First-principles data

CaCrF6 [R-3m, no. 166] by rSCAN → magnetic moment 0.25 μ_B/atom
VMoS2Te2 [R3m, no. 160] by rev-vdW-DF2 → magnetic moment 0.12 μ_B/atom
Ca2OsBiO6 [R-3, no. 148], -3% biaxial strain in the (0001) plane, other dimensions held by optB88-vdW → magnetic moment 0.29 μ_B/atom
Zn2V3MnO8 [R-3m, no. 166], +1.5% biaxial strain in the (0001) plane, other dimensions held by PBEsol → magnetic moment 0.71 μ_B/atom